Crystal  Space group  System  Functional  Remark  Result
Sc9Hf4Al7C16  R3m  (0001) surface  r²SCAN  on the ScAl3 side of (0001), C next to Sc, H to C  E_FS(CH₄ dissociation, adjacent fragments, r²SCAN) 0.47 eV
Nd2SeS2  Pnma  -  an optimally tuned hybrid  4f levels left out  computed energy band gap 1.4 eV
trirutile Al₂TeO₆  -  (101) surface plane  r²SCAN  -  surface energy 1.5 J/m²
InPt  C2/m, no. 12  (112̄) surface plane  r²SCAN  -  surface energy 1.2 J/m²
Ru₈C₈H  P6̄m2, no. 187  no spin  r²SCAN  -  formation energy 0.7 eV per atom
Sr2CdWO6  P21/c  -  r²SCAN  -  computed energy band gap 3.7 eV
AuLaSb  P6₃/mmc, no. 194  -  r²SCAN  -  formation energy -1.1 eV per atom
TlAg16Al7B8Se32  P-4  -  r2SCANh  -  cell volume per atom 22 Å^3/atom